Within transition-state theory on HSE06-D3(BJ)//r2SCAN+rVV10, the reaction MoCl5 → MoCl4* + Cl* at a full inhibitor layer of butylsilane (bound by SiH3(nBu) + H* → SiC4H11* + H2; 2.7 per nm²), less one molecule per cell, on OH-terminated amorphous Al2O3 (7.2 OH nm⁻²) (1.11 nm² surface unit cell, gas-phase pressure of 10 Pa) (remark: not checked against measurements; from a constrained structure, not a true saddle; one patch of a glass that a learned potential made; the constraint may raise the top; the slab has a lower form; with estimated vibrations) is found to have a log10[k(400 °C)/s⁻¹] for the adsorbed precursor state reacting of 8.1. Within DFT-PBEsol, arsenic-substituted Al0.67Sc0.33N in the wurtzite structure at an anion-site concentration of 2.08% (fully relaxed, single Al32Sc16N47As SQS) is found to have a static dielectric tensor component ε11 = ε22 at constant strain (3 ∥ c) of 10.34 and an ε∥(0) for E ∥ c at fixed strain of 14.49.